orthorhombic ordered PbS0.8Se0.2 [No. 71], (100) face, 8.6-Å-thick slab | AM05 (remark: doubtful: it includes the strain energy of another functional's geometry) | surface formation energy: 0.30 J m⁻²
trigonal BaNa2S2 [No. 164], (11-20) face, 13.6-Å-thick slab | DFT-PBE (remark: doubtful: it includes the strain energy of another functional's geometry) | surface formation energy: 0.50 J m⁻²
monoclinic BaPI [No. 9], (010) face, 10.2-Å-thick slab | DFT-r2SCAN (remark: doubtful: the cells may differ in a second way, such as a distortion that only some of them made, so their differences needn't come from the stated change) | surface formation energy: -0.43 J m⁻²
TiO2-II, (100) face, 9.1-Å-thick slab | PET-OMat-S (machine-learned potential) | surface formation energy: 1.09 J m⁻² [experiment: TiO2 (rutile, P42/mnm): mean surface energy 2.2 J/m² (calorimetry)]
monoclinic Ge2Sb2Te5 [No. 8], (010) face, 6.0-Å-thick slab | PET-OMat-S (machine-learned potential) | surface formation energy: 0.06 J m⁻²
C11b NbSi2 [I4/mmm], (100) surface, 6.6 Å film | MACE-MPA-0 (machine-learned potential) | surface formation energy: 2.02 J m⁻²
rhombohedral ordered AlP0.5As0.5 [No. 160], (11-20) face, 3.9-Å-thick slab | PBE+D4 | surface formation energy: 0.86 J m⁻²
rhombohedral TiSiC2 [No. 160], (11-20) face, 8.0-Å-thick slab | MACE-MPA-0 (machine-learned potential) | surface formation energy: 1.90 J m⁻²
rh-In2O3, (0001) face, 7.3-Å-thick slab | DFT-PBE | surface formation energy: 0.99 J m⁻²
trigonal ordered Ta0.5Nb0.5N [No. 164], (10-10) face, 7.6-Å-thick slab | DFT-PBEsol (remark: doubtful: it includes the strain energy of another functional's geometry) | surface formation energy: 2.55 J m⁻²
hcp Co, (0001) face, 6.0-Å-thick slab | DFT-PBEsol (remark: doubtful: it includes the strain energy of another functional's geometry) | surface formation energy: 2.57 J m⁻² [experiment: Co (β (HCP), P63/mmc): mean surface energy 2.1 J/m²]
hexagonal MoAs [No. 194], (11-20) face, 8.3-Å-thick slab | DFT-PBEsol | surface formation energy: 1.91 J m⁻²